Simulation summary

Calculations on α-PbO2-type TiO2 with 2 In for Ti and 2 Cl for O in 8 formula units (lowest arrangement found, stress-free) with HSE06 on r2SCAN+rVV10 geometries (remark: the same calculation in r2SCAN+rVV10 missed its lab check; the α-PbO2-type cell is partly reconstructed; these methods wrongly put other TiO2 phases below rutile; the α-PbO2-type cell's phonons weren't tested) yield a total energy referenced to the rutile polymorph of 9.6 meV per formula unit.
Calculations on MoCl5 adsorbed on a full inhibitor layer of 1,3-diisopropylimidazol-2-ylidene (bound by IiPr → C9H15N2* + ½ H2; 1.3 per nm²) on W (110), bare (1.48 nm² cell, gas at 10 Pa) with transition-state theory on r2SCAN+rVV10 (remark: not checked against measurements; the inhibitors move aside, over an unknown barrier; with estimated vibrations) yield a log10 θeq of the intact molecule at 400 °C, neglecting reactions of 0.0.
Calculations on the etch step *InF + F2(g) → *InF-F + F (on 1 P) (F2 splitting its F-F bond; once the site has reacted with 1 F2) on bare (110) facet of InP (1.47 nm² cell) with r2SCAN+rVV10 (remark: not checked against measurements; a barrierless path may exist; a higher saddle may lie on the way; a lower path may exist; the saddle covers only a later part of the step; the saddle covers only part of the step) yield an Ea,rev of 0.11 eV.
Calculations on a Na-on-Ta substitution (NaTa) in ferroelectric LiTaO3 [R3c, No. 161] with r2SCAN (remark: this charge state isn't settled) yield an on-site magnetic moment of Na in the +3 charge state, integrated over the PAW sphere of 0.00 Bohr magnetons and an on-site magnetic moment of Na in the -1 charge state, integrated over the PAW sphere of 0.00 Bohr magnetons.
Calculations on an O atom (bonded to 2 Ga and 1 Zn; 2.99 Å from the defect) at an O vacancy (charge +2; the missing O was bonded to 3 In and 1 Ga; nearest metals In at 2.4 Å, In at 2.6 Å, Ga at 2.7 Å, In at 3.0 Å and Zn at 3.6 Å) in amorphous InGaZnO4 of low density (4.75 g/cm³) with LAK on r2SCAN geometries (remark: such values missed their lab check; a learned potential made the glass; the structure isn't a minimum in HSE06; includes a lasting rearrangement of the glass) yield a ¹⁷O quadrupole coupling C_Q (eQV_zz/h) of 4.38 MHz.
With PBE0-D3(BJ)//ωB97X-D3(BJ), we obtain for dissociative electron ionisation of an isolated IrOCl3 molecule giving neutral IrCl3, O⁺ and 2 outgoing electrons (remark: not checked against measurements) an Eth (thermochemical, 0 K) of 17.59 eV.
With ωB97X-D3(BJ), we obtain for the reactant complex of the gas-phase ligand exchange Cu(iPr-amd) + Al(CH3)2Cl → CuCl + Al(iPr-amd)(CH3)2 (singlet; iPr-amd: N,N'-diisopropylacetamidinate) a Cu-N bond length (bond that breaks during the reaction) of 1.90 Å, a MBO(Cu–N) for the bond broken during the reaction of 0.64, an Al-Cl bond length (bond that breaks during the reaction) of 2.17 Å, a MBO(Al–Cl) for the bond broken during the reaction of 1.05, a copper–chlorine distance for the bond that the reaction forms of 3.17 Å and a Mayer bond order for the copper–chlorine bond established in the course of the reaction of 0.03.
With rev-vdW-DF2, we obtain for the splitting of surface-bound N2H4 into surface-bound NH2NH and one H adatom on Ru(0001) with C6H5C2H5 preadsorbed at an areal density of 1.3 nm⁻² (1.59 nm² cell, PhEt: ethylbenzene) (remark: this method missed its lab check on clean surfaces' barriers) a forward activation barrier from the adsorbed reactant of 0.85 eV and a transition-state energy relative to the separately adsorbed products of 1.63 eV.